Calculated properties

Crystal	Symmetry	System	Theory	Remark	Result
low-density a-InGaZnO$_{4}$ (ρ = 5.24 g/cm³)	-	O atom (bonded to 1 In, 1 Ga and 1 Zn; 3.42 Å from the defect) at interstitial H (charge -1; as a hydroxyl; nearest metals Ga at 2.5 Å, Ga at 2.7 Å, In at 2.7 Å, Ga at 3.3 Å and Zn at 3.3 Å)	HSE06 on r²SCAN geometries	such values missed their lab check; a learned potential made the glass; metals trap two of the electrons, and in HSE06 such forms are almost never as stable as charge +1; includes a lasting rearrangement of the glass	C_Q(¹⁷O) 7.04 MHz
α-quartz silicon dioxide	P3$_{2}$21, No. 154	Al$_\text{Si}$–Cu$_\text{i}$, charge +1, spin 1/2, about C1 symmetry, nucleus: O with 2 Si at 1.63 to 1.66 Å, 2.4 Å from the atom with the most spin	DD-PBE0 on HSE06 geometries	-	Fermi contact hyperfine coupling a$_{iso}$ of ¹⁷O -8.94 MHz; ¹⁷O anisotropic HFCC A$_{aniso}$ (A∥ = A$_{iso}$ + 2A_aniso) -2.84 MHz; C$_{Q}$(¹⁷O) -5.02 MHz; net unpaired spin inside the atomic Voronoi polyhedron 0.011 electrons
gas-phase reaction AlH3(SMe2) → AlH3 + Me2S	-	-	a collision-limit estimate on ωB97M-V//PBE0-D3(BJ)	not checked against measurements	log10(k∞,max/s⁻¹) at 200 °C 7.2; log10(k∞,max/s⁻¹) at 300 °C 8.8; log10(k∞,max/s⁻¹) at 400 °C 9.9
Si(111), with one H on each top Si atom	-	etch step (*Si)SiCl3 + HF(g) → *SiH + SiCl3F(g) (HF breaking the last Si-Si back bond), 1.15 nm² cell	r²SCAN+rVV10	not checked against measurements	adsorption energy before reaction (negative if bound) -0.22 eV; E$_{rxn}$, isolated reactants to isolated products -1.06 eV; energy change from the separated reactants to the products as adsorbed, desorption not included -1.21 eV; desorption energy (E$_{des}$) of the gas-phase product 0.15 eV
HNEtMe adsorbed on amorphous HfO2 with 6.7 OH per nm²	-	adsorbed as the whole molecule, 0.84 per square nanometre	r²SCAN+rVV10	one small patch, and a learned potential made the glass	minimum N-Hf distance between adsorbate N and surface Hf 2.46 Å; largest Δd(C-N) on adsorption 0.025 Å
Ru	P63/mmc	free-standing 1.17 nm thick (10-10) film, 10 atomic layers, both faces Ru-terminated and cut 0.78 Å above the next layer, with 8.7 O atoms/nm² adsorbed in an ordered layer on the top face, 300 K, current along [1-210]	r²SCAN	not checked against measurements; magnetic here, unlike the bulk, perhaps spuriously; functionals differ widely on its moments	width-normalized ballistic conductance 18.5 G₀/nm; ballistic conductance per unit cross-sectional area 1.22 ×10¹⁵ S/m²; ratio of ballistic conductance per cross-sectional area to that of the bulk 0.840; electrical conductivity normalized to the bulk value for the same constant relaxation time 0.627; relative contribution of the majority spin channel to the total ballistic conductance 51 %; G$_{bal}$/G$_{bal}$,clean along the same crystal direction 0.890
amorphous Si$_{3}$N$_{4}$ with surface densities of 4.3 NH$_{2}$ and 4.3 NH per nm²	-	phenol adsorbed, A = 1.16 nm² per cell	transition-state theory on ωB97M-V//r²SCAN+rVV10	not checked against measurements; one patch of a glass that a learned potential made; the slab has a lower form	Arrhenius parameter E$_{a}$ of molecular desorption at 250 °C 1.00 eV; log10 of the rate coefficient for molecular desorption in s⁻¹ at 150 °C 5.9; log10 of the rate coefficient for molecular desorption in s⁻¹ at 250 °C 8.2; log10 of the rate coefficient for molecular desorption in s⁻¹ at 350 °C 9.7; log10 of the rate coefficient for molecular desorption in s⁻¹ at 450 °C 10.8